Computed values

Task: estimate the GGA-PBEsol result for TiNbS<sub>4</sub> [P2<sub>1</sub>/c, No. 14].
Answer: density 4.021 g/cm³, mean distance to the nearest neighbour 2.380 Å, lattice constant a 6.372 Å, lattice constant b 6.156 Å, lattice constant c 6.376 Å and β of the conventional cell 117.3 °

Q: What does GGA-PBE give for rock-salt yttrium arsenide [Fm-3m, No. 225]?
A: The density is 5.514 g/cm³, the mean distance to the nearest neighbour is 2.911 Å, the lattice constant a is 5.822 Å and the mean distance from the As site to its 6 nearest neighbours is 2.911 Å.
As measured, it has a density of 5.59 g/cm³ (298 K) and a = 5.796 Å (NaCl structure).

Task: estimate the GGA-PBEsol result for titanium monosilicide [F-43m, No. 216].
Answer: density 2.695 g/cm³, mean distance to the nearest neighbour 2.477 Å, lattice constant a 5.720 Å and shortest distance from Ti to another atom 2.477 Å
Experiment gives TiSi (orthorhombic, Pnma) a density of 4.24 g/cm³.

Task: estimate the PBE+D3(BJ) result for Al<sub>2</sub>B<sub>2</sub>N<sub>3</sub>As [Pmm2, No. 25].
Answer: density 3.004 g/cm³, mean distance to the nearest neighbour 1.689 Å, lattice constant a 3.018 Å, lattice constant b 6.641 Å, lattice constant c 5.309 Å and mean distance from the As site to its 3 nearest neighbours 1.946 Å

Q: What does GGA-PBE give for SiPb [I-4m2, No. 119]?
A: The density is 7.924 g/cm³, the mean distance to the nearest neighbour is 2.907 Å, the lattice constant a is 5.598 Å, the lattice constant c is 3.147 Å and the mean distance from the Pb site to its 6 nearest neighbours is 2.987 Å.

Task: estimate the GGA-PBEsol result for Ga<sub>3</sub>In<sub>3</sub>As<sub>2</sub>Sb<sub>4</sub> [Cm, No. 8].
Answer: density 5.601 g/cm³, mean distance to the nearest neighbour 2.601 Å, lattice constant a 22.60 Å, lattice constant b 4.365 Å, lattice constant c 7.591 Å and β of the conventional cell 109.5 °

Q: What does GGA-PBEsol give for TiO2 [Fd-3m] (-1.5% biaxial strain in the (110) plane)?
A: The density is 1.845 g/cm³, the mean distance to the nearest neighbour is 1.800 Å, the shortest distance from O to its first shell of neighbours is 1.797 Å, the longest distance from O to its first shell of neighbours is 1.806 Å and the strain normal to the (110) plane is 2.041 %.
In experiments on unstrained TiO2 (orthorhombic), the density is 4170 kg/m³ (293 K).

Q: What does rev-vdW-DF2 give for SnMoTe<sub>4</sub> [P-6m2, No. 187]?
A: The density is 7.173 g/cm³, the mean distance to the nearest neighbour is 2.917 Å, the lattice constant a is 3.609 Å, the lattice constant c is 14.88 Å and the mean distance from the Te site to its 3 nearest neighbours is 2.917 Å.

Q: What does GGA-PBE give for WCoGe [P-62m]?
A: The density is 12.81 g/cm³, the mean distance to the nearest neighbour is 2.429 Å, the lattice constant a is 6.050 Å, the lattice constant c is 3.868 Å and the mean distance from the Co site to its 12 nearest neighbours is 2.671 Å.

Q: What does GGA-PBEsol give for CuCo<sub>2</sub>Ni<sub>3</sub> [C2/m, No. 12]?
A: The density is 9.387 g/cm³, the mean distance to the nearest neighbour is 2.414 Å, the lattice constant a is 7.815 Å, the lattice constant b is 3.462 Å, the lattice constant c is 4.937 Å and the β of the conventional cell is 108.8 °.

Task: estimate the GGA-PBEsol result for L10 iron platinum [P4/mmm, No. 123].
Answer: density 15.54 g/cm³, mean distance to the nearest neighbour 2.657 Å, lattice constant a 2.686 Å, lattice constant c 3.717 Å and mean distance from the Fe site to its 12 nearest neighbours 2.667 Å
Experiment gives FePt (P4/mmm) a = 2.72, c = 3.72 Å (tetragonal, primitive tetragonal cell, X-ray powder diffraction). Experiment gives FePt (tetraferroplatinum, P4/mmm) a density of 15.07 g/cm³.

Task: estimate the LDA result for skutterudite rhodium triantimonide (-1.2% equibiaxial strain in (001)).
Answer: density 8.124 g/cm³, mean distance to the nearest neighbour 2.577 Å, shortest distance from Sb to its first shell of neighbours 2.571 Å, longest distance from Sb to its first shell of neighbours 2.948 Å and strain normal to the (001) plane 0.707 %
Experimentally, unstrained RhSb3 (skutterudite, Im-3) has a density of 7.9 g/cm³ (298 K, X-ray density).

Task: estimate the rVV10 result for BN [P63/mmc].
Answer: density 2.248 g/cm³, mean distance to the nearest neighbour 1.452 Å, lattice constant a 2.516 Å and shortest distance from B to another atom 1.452 Å
Measurements on it find a density of 2.255 g/cm³ (hexagonal, 293 K) and a = 2.504, c = 6.661 Å (hexagonal (layered)).

Task: estimate the GGA-PBE result for C<sub>3</sub>Si [R3m, No. 160].
Answer: density 3.251 g/cm³, mean distance to the nearest neighbour 1.648 Å, lattice constant a 2.838 Å, lattice constant c 14.08 Å and mean distance from the C site to its 4 nearest neighbours 1.724 Å

Task: estimate the GGA-PBEsol result for rock-salt lanthanum monosulfide.
Answer: density 5.808 g/cm³, mean distance to the nearest neighbour 2.902 Å, lattice constant a 5.804 Å and mean distance from the S site to its 6 nearest neighbours 2.902 Å
In the lab, it shows a density of 5.61 g/cm³ (cubic, 298 K) and a = 5.85 Å.

Q: What does GGA-PBEsol give for Sr<sub>2</sub>HfTiO<sub>6</sub> [P4/mmm, No. 123]?
A: The density is 6.437 g/cm³, the mean distance to the nearest neighbour is 2.130 Å, the lattice constant a is 4.015 Å, the lattice constant c is 7.962 Å and the mean distance from the Sr site to its 12 nearest neighbours is 2.832 Å.